Calculated properties

Q: What does DFT-r2SCAN give for N_O in tetragonal Cd2La2O2PSb (space group P4mm) (1/8 substitution)?
A: The substitution energy E_sub is 4.23 eV.

Task: estimate the PET-OMat-S (machine-learned potential) result for NbW2Mo (space group Immm).
Answer: Voigt–Reuss–Hill shear modulus 103.7 GPa, Young's modulus (Voigt–Reuss–Hill average) 274.0 GPa, Voigt-Reuss-Hill Poisson ratio ν_VRH 0.321, longitudinal wave speed c_L in a polycrystal 5.302 km/s, v_t (polycrystal) 2.724 km/s and elastic Debye temperature θ_D 356.6 K

Q: What does EAM (force field) give for tetragonal Fe4Mo(110) (space group I4/m) (thickness t = 13.5 Å)?
A: The E_surf is 1.76 J/m².

Q: What does DFT-HSE06 give for rhombohedral AsCaHZn (space group R-3m)?
A: The calculated largest E_g near the Fermi energy is 1.483 eV and the calculated energy of the lowest unoccupied state relative to the highest occupied state is 1.483 eV.

Q: What does r2SCAN+D3(BJ)-ATM give for hexagonal HfPd6Ta (space group P63/mmc)?
A: The electronic density of states near the Fermi level (within about 0.4 eV) is 0.307 states/eV per atom.

Task: estimate the rev-vdW-DF2 result for Y6Rh5Ga (space group Immm).
Answer: calculated VBM–CBM gap 0.00 eV

Task: estimate the mBJ result for monoclinic AsBiIr2S2 (space group P21).
Answer: calculated VBM–CBM gap 1.24 eV

Q: What does DFT-r2SCAN give for orthorhombic Al2As3In3P2(100) (space group Imm2) (thickness t = 8.2 Å)?
A: The E_surf is 0.71 J/m².

Q: What does AM05 give for rhombohedral C2Y3 (space group R-3m)?
A: The electronic density of states near the Fermi level (within about 0.2 eV) is 0.367 states/eV per atom.

Task: estimate the rVV10 result for an isolated sheet of triclinic C3NH5Br (space group P-1) (2L).
Answer: calculated VBM–CBM gap 3.63 eV

Q: What does HSE12s give for monoclinic Ag5Pt7 (space group P2/m)?
A: The calculated VBM–CBM gap is 0.00 eV.

Q: What does DFT-r2SCAN give for B substituting for Ge in Cd2GeAs4 (space group Pnma) (1 in 4)?
A: The cell parameter a is 7.206 Å, the b lattice parameter is 7.354 Å, the c is 12.67 Å, the average of the 4 shortest interatomic distances from the doping site is 2.131 Å and the volumetric strain based on volume per atom is -3.324 %.

Task: estimate the HSE12s result for neutral V_Ca in tetragonal CaCu2P2 (space group I4/mmm) (25-atom supercell).
Answer: electronic density of states near the Fermi level (within about 0.4 eV) 0.134 states/eV per atom

Task: estimate the N12-SX result for beta-GeN2Sr2.
Answer: calculated VBM–CBM gap 0.00 eV

Task: estimate the DFT-PBEsol result for rhombohedral LiPo2Y (space group R-3m).
Answer: calculated VBM–CBM gap 0.55 eV

Q: What does DFT-HSE06 give for Pb_Ga in hexagonal Fe3GaTa2 (space group P63/mmc) (1/6 substitution)?
A: The electronic density of states near the Fermi level (within about 0.4 eV) is 0.683 states/eV per atom, the spin polarization P close to the Fermi level is 9.52 %, the total spin magnetic moment of the cell is 43.99 μ_B and the maximum local spin moment is 2.937 μ_B.

Task: estimate the DFT-PBEsol result for trigonal AcLi2NaP2 (space group P-3m1).
Answer: enthalpy of formation -0.91 eV/atom

Q: What does DFT-HSE06 give for tetragonal Ca5Mg4Y(101) (space group P4/mmm) (thickness t = 11.4 Å) (remark: doubtful: it includes the strain energy of another functional's geometry)?
A: The E_surf is 0.66 J/m².

Q: What does rMS-RPBEl give for the (110) surface of MgYPdAu (space group F-43m) (11.9 Å film) (remark: doubtful: it includes the strain energy of another functional's geometry)?
A: The E_surf is 0.97 J/m².

Q: What does DFT (LDA) give for S substituting for P (5-fold site) in Ca2Ni4ZnP3 (space group C222) (1 in 9)?
A: The electronic density of states near the Fermi level (within about 0.4 eV) is 0.544 states/eV per atom.

Task: estimate the r2SCAN+D3(BJ) result for monoclinic CN3Ti4(010) (space group P2/c) (thickness t = 12.0 Å).
Answer: E_vac − E_F 2.91 eV

Q: What does EAM (force field) give for tetragonal Pd3Pt5 (space group P4/mmm)?
A: The volume is 14.8 Å3/atom.

Q: What does revTPSS give for trigonal AcMgO6Re(11-20) (space group P312) (thickness t = 10.5 Å)?
A: The IP is 6.25 eV.

Task: estimate the AM05 result for monoclinic Co2Sn3Y3(010) (space group C2/m) (thickness t = 10.8 Å) (remark: doubtful: it includes the strain energy of another functional's geometry).
Answer: E_surf 1.66 J/m²

Task: estimate the DFT-r2SCAN result for La_Hf in cubic Hf3N4 (space group I-43d) (1/12 substitution) (remark: doubtful).
Answer: substitution energy E_sub 3.69 eV

Q: What does PET-OMAD-S (machine-learned potential) give for hexagonal Al6RuSi2 (space group P-62m)?
A: The enthalpy of formation is -0.20 eV/atom.

Task: estimate the DFT-PBEsol result for Fe_Pd in rhombohedral InMg3Pd3 (space group R-3m) (1/12 substitution).
Answer: electronic density of states near the Fermi level (within about 0.4 eV) 0.419 states/eV per atom, spin polarization P close to the Fermi level -16.94 %, total spin magnetic moment of the cell 1.286 μ_B and maximum local spin moment 1.857 μ_B

Task: estimate the HISS+SOC result for the (110) surface of BaSnNb2O8 (space group C2/m) (10.0 Å film).
Answer: IP 8.33 eV

Task: estimate the DFT-r2SCAN result for the (010) surface of Ga5PAs3Sb (space group Imm2) (4.0 Å film).
Answer: avg. NN distance r_NN 2.389 Å, slab thickness d between the centres of the outermost atoms 3.515 Å and separation of the closest pair of atoms 2.276 Å

Q: What does DFT-r2SCAN give for Fe_Mo in hexagonal Mo2S8WZr (space group P-6m2) (1/6 substitution)?
A: The electronic density of states near the Fermi level (within about 0.4 eV) is 0.227 states/eV per atom, the spin polarization P close to the Fermi level is 36.06 %, the total spin magnetic moment of the cell is 1.96 μ_B and the maximum local spin moment is 1.742 μ_B.

Q: What does DFT-r2SCAN give for Pd_Cu in tetragonal Cu2SiTe4 (space group P-42m) (1/8 substitution)?
A: The electronic density of states near the Fermi level (within about 0.4 eV) is 0.639 states/eV per atom.

Task: estimate the HSE06+D3(BJ) result for an isolated sheet of monoclinic Pt3S9SeSn2 (space group Cm) (2L) (remark: doubtful).
Answer: IP 6.45 eV